[PET-OMAD-S (machine-learned potential)] antiperovskite Sc3InB (Pm-3m): shear modulus (Hill average) = 47.11 GPa, Young's modulus (Hill average) = 116.9 GPa, elastic constant C11 = 156.9 GPa, elastic constant C12 = 34.23 GPa, elastic constant C44 = 39.45 GPa, Poisson's ratio (Hill average) = 0.241
[CHGNet 0.3.0 (machine-learned potential)] elpasolite K2NaInF6: shear modulus (Hill average) = 16.11 GPa, Young's modulus (Hill average) = 41.93 GPa, elastic constant C11 = 66.31 GPa, elastic constant C12 = 19.71 GPa, elastic constant C44 = 12.53 GPa, Poisson's ratio (Hill average) = 0.302